{"formula": "Pd6Ca2SiB", "sg": "R-3m, no. 166", "xc": "DFT (r2SCAN)", "nearest neighbours (Pd–B) [Å]": 2.08, "nearest neighbours (Pd–Si) [Å]": 2.44, "nearest neighbours (Ca–Pd) [Å]": 3.02}
{"formula": "SnTiZrC", "sg": "P-3m1, no. 164", "xc": "DFT (r2SCAN)", "nearest neighbours (Ti–C) [Å]": 2.17, "nearest neighbours (Zr–C) [Å]": 2.28, "nearest neighbours (Ti–Sn) [Å]": 2.97}
{"formula": "Cu2YSb2O4S2", "sg": "I4/mmm, no. 139", "xc": "r²SCAN+rVV10", "nearest neighbours (Sb–O) [Å]": 2.15, "nearest neighbours (Cu–S) [Å]": 2.33, "nearest neighbours (Y–O) [Å]": 2.34}
{"formula": "CuPt14Co", "sg": "Amm2, no. 38", "xc": "DFT (r2SCAN)", "nearest neighbours (Co–Pt) [Å]": 2.70, "nearest neighbours (Pt–Cu) [Å]": 2.71, "nearest neighbours (Pt–Pt) [Å]": 2.71}
{"formula": "CuMgPdF6", "sg": "P42nm", "xc": "DFT (r2SCAN)", "nearest neighbours (Cu–F) [Å]": 1.93, "nearest neighbours (Mg–F) [Å]": 1.96, "nearest neighbours (Pd–F) [Å]": 2.11}
{"formula": "C10H16N6O4S", "sg": "P-1, no. 2", "xc": "r²SCAN+rVV10", "nearest neighbours (H–O) [Å]": 0.97, "nearest neighbours (H–N) [Å]": 1.01, "nearest neighbours (C–H) [Å]": 1.08, "nearest neighbours (C–N) [Å]": 1.32, "nearest neighbours (C–C) [Å]": 1.39, "nearest neighbours (O–S) [Å]": 1.46}
{"formula": "Sn4Pt3U3", "sg": "I-43d, no. 220", "xc": "DFT (r2SCAN)", "nearest neighbours (Pt–Sn) [Å]": 2.75, "nearest neighbours (U–Pt) [Å]": 3.00}
{"formula": "Ti6IrAu", "sg": "Pm-3", "xc": "DFT (r2SCAN)", "nearest neighbours (Ti–Ti) [Å]": 2.49, "nearest neighbours (Ti–Ir) [Å]": 2.82, "nearest neighbours (Ti–Au) [Å]": 2.83}
{"formula": "SrLa4Ag5", "sg": "P4/mmm", "xc": "DFT (r2SCAN)", "nearest neighbours (La–Ag) [Å]": 3.25, "nearest neighbours (Sr–Ag) [Å]": 3.43}
{"formula": "B", "sg": "Pnnm", "xc": "DFT (r2SCAN)", "nearest neighbours (B–B) [Å]": 1.66}
{"formula": "Ga2PtMgSr", "sg": "Imm2, no. 44", "xc": "DFT (r2SCAN)", "nearest neighbours (Pt–Ga) [Å]": 2.49, "nearest neighbours (Mg–Pt) [Å]": 2.61, "nearest neighbours (Sr–Ga) [Å]": 3.32}
{"formula": "IrMgBiO6", "sg": "P-31c, no. 163", "xc": "DFT (r2SCAN)", "nearest neighbours (Ir–O) [Å]": 1.93, "nearest neighbours (Mg–O) [Å]": 2.16, "nearest neighbours (Bi–O) [Å]": 2.18}
{"formula": "LaTl2KBr6", "sg": "P21/c, no. 14", "xc": "r²SCAN+rVV10", "nearest neighbours (La–Br) [Å]": 2.94, "nearest neighbours (K–Br) [Å]": 3.20, "nearest neighbours (Tl–Br) [Å]": 3.22}
{"formula": "LaPuCl6", "sg": "P-6", "xc": "r²SCAN+rVV10", "nearest neighbours (Pu–Cl) [Å]": 2.90, "nearest neighbours (La–Cl) [Å]": 2.94}
{"formula": "Al3Pd4Ca", "sg": "R-3m, no. 166", "xc": "DFT (r2SCAN)", "nearest neighbours (Pd–Al) [Å]": 2.43, "nearest neighbours (Ca–Pd) [Å]": 3.05}
{"formula": "Al3Er", "sg": "R-3m, no. 166", "xc": "DFT (r2SCAN)", "nearest neighbours (Al–Al) [Å]": 2.72, "nearest neighbours (Er–Al) [Å]": 2.94}
{"formula": "CaYAg10", "sg": "Pmmm", "xc": "DFT (r2SCAN)", "nearest neighbours (Ag–Ag) [Å]": 2.74, "nearest neighbours (Y–Ag) [Å]": 3.16, "nearest neighbours (Ca–Ag) [Å]": 3.21}
{"formula": "Sc3SnSe2", "sg": "Immm", "xc": "DFT (r2SCAN)", "nearest neighbours (Sc–Se) [Å]": 2.77, "nearest neighbours (Sc–Sn) [Å]": 2.82}
{"formula": "NbPd9Sb2", "sg": "P4/mmm", "xc": "DFT (r2SCAN)", "nearest neighbours (Nb–Pd) [Å]": 2.74, "nearest neighbours (Pd–Pd) [Å]": 2.74, "nearest neighbours (Pd–Sb) [Å]": 2.81}
{"formula": "Zr4CN3", "sg": "R-3m, no. 166", "xc": "DFT (r2SCAN)", "nearest neighbours (Zr–N) [Å]": 2.29, "nearest neighbours (Zr–C) [Å]": 2.30}
{"formula": "Ga2FeY", "sg": "Cmmm, no. 65", "xc": "DFT (r2SCAN)", "nearest neighbours (Fe–Ga) [Å]": 2.41, "nearest neighbours (Y–Ga) [Å]": 3.14}
{"formula": "ZnRhSr3", "sg": "Pmmn, no. 59", "xc": "DFT (r2SCAN)", "nearest neighbours (Rh–Zn) [Å]": 2.45, "nearest neighbours (Sr–Rh) [Å]": 3.10}
{"formula": "AlCoKCl6", "sg": "C2, no. 5", "xc": "r²SCAN+U+rVV10", "nearest neighbours (Al–Cl) [Å]": 2.33, "nearest neighbours (Co–Cl) [Å]": 2.44, "nearest neighbours (K–Cl) [Å]": 3.07}
{"formula": "PdZr2Sc", "sg": "I4/mmm, no. 139", "xc": "DFT (r2SCAN)", "nearest neighbours (Sc–Pd) [Å]": 2.84, "nearest neighbours (Zr–Pd) [Å]": 2.91, "nearest neighbours (Zr–Zr) [Å]": 3.10}
{"formula": "Sn4RhNi3Ca2", "sg": "P-4m2, no. 115", "xc": "DFT (r2SCAN)", "nearest neighbours (Ni–Sn) [Å]": 2.51, "nearest neighbours (Rh–Sn) [Å]": 2.59, "nearest neighbours (Ca–Sn) [Å]": 3.30}
{"formula": "AlZnEr", "sg": "P63/mmc, no. 194", "xc": "DFT (r2SCAN)", "nearest neighbours (Zn–Al) [Å]": 2.55, "nearest neighbours (Er–Zn) [Å]": 3.10}
{"formula": "LaAgGa", "sg": "P-6m2", "xc": "DFT (r2SCAN)", "nearest neighbours (Ag–Ga) [Å]": 2.73, "nearest neighbours (La–Ga) [Å]": 3.18, "nearest neighbours (La–Ag) [Å]": 3.28}
{"formula": "MnMgRb2Cl6", "sg": "R-3m, no. 166", "xc": "r²SCAN+U+rVV10", "nearest neighbours (Mg–Cl) [Å]": 2.46, "nearest neighbours (Mn–Cl) [Å]": 2.51, "nearest neighbours (Rb–Cl) [Å]": 3.53}
{"formula": "Ti2Co2RhIrAl2", "sg": "P-4m2", "xc": "DFT (r2SCAN)", "nearest neighbours (Co–Al) [Å]": 2.59, "nearest neighbours (Rh–Al) [Å]": 2.59, "nearest neighbours (Ti–Co) [Å]": 2.59, "nearest neighbours (Ti–Ir) [Å]": 2.59}
{"formula": "C7H16ClN3SSn", "sg": "P-1, no. 2", "xc": "r²SCAN+rVV10", "nearest neighbours (N–H) [Å]": 1.01, "nearest neighbours (H–C) [Å]": 1.09, "nearest neighbours (N–C) [Å]": 1.29, "nearest neighbours (C–S) [Å]": 1.77, "nearest neighbours (Sn–C) [Å]": 2.13, "nearest neighbours (Sn–Cl) [Å]": 2.56}
{"formula": "Ag2CaSiTe4", "sg": "I222, no. 23", "xc": "r²SCAN+rVV10", "nearest neighbours (Si–Te) [Å]": 2.52, "nearest neighbours (Ag–Te) [Å]": 2.74, "nearest neighbours (Ca–Te) [Å]": 3.26}
{"formula": "Zr6ZnN3", "sg": "P21/m, no. 11", "xc": "DFT (r2SCAN)", "nearest neighbours (Zr–N) [Å]": 2.18, "nearest neighbours (Zn–Zr) [Å]": 2.69}